Computed values

amorphous InGaZnO4 of low density (5.24 g/cm³), O atom (bonded to 1 In, 1 Ga and 1 Zn at 1.86 to 2.17 Å), defect-free, quenched sample 4; LAK on r2SCAN geometries (remark: such values missed their lab check; a learned potential made the glass); nuclear quadrupole coupling constant C_Q of ¹⁷O 5.70 MHz